First-principles data

Formula & System & Theory & Remark & Bader effective charge of ruthenium in the ground state [e] & Bader atomic charge q(Ru) in the core-hole final state, hole charge counted [e] \\
\hline
bare (0001)-oriented ruthenium surface & surface Ru atom (bonded to 9 Ru, and to C and Co of the adsorbate; level with the adsorbate-free surface's top heavy atom; one of 2 alike) beside reacted CoCp(CO)2 (split into C6H5CoO (on Ru) and CO (on Ru)), at a coverage of 0.99/nm² & r2SCAN on r2SCAN+rVV10 geometries & other products may be lower & 0.07 & -0.23 \\